r2SCAN gives Cs4Rb2AuO (Cm) a density of states at the Fermi energy of 0.39 per eV per atom and a γ_band of 7.36 mJ/(mol K²).
r2SCAN+U+rVV10 gives Cu2AuF8 (P-1) a density of states at the Fermi energy of 0.65 per eV per atom and a γ_band of 16.8 mJ/(mol K²).
r2SCAN predicts that Ba5AgGa2 (I4/mcm) has a density of states at the Fermi energy of 0.83 per eV per atom and a γ_band of 15.68 mJ/(mol K²).
r2SCAN gives ordered Ba0.5Sr1.5Ag (C2/m) a density of states at the Fermi energy of 0.71 per eV per atom and a γ_band of 5.01 mJ/(mol K²).
r2SCAN gives HfFeCoGa (F-43m) a density of states at the Fermi energy of 0.46 per eV per atom and a γ_band of 4.36 mJ/(mol K²).
r2SCAN gives Ca5Ag (C2/m) a density of states at the Fermi energy of 0.82 per eV per atom and a γ_band of 11.58 mJ/(mol K²).
r2SCAN+rVV10 predicts that Ba6Pd2Ge (Fmmm) has a density of states at the Fermi energy of 0.34 per eV per atom and a γ_band of 7.29 mJ/(mol K²).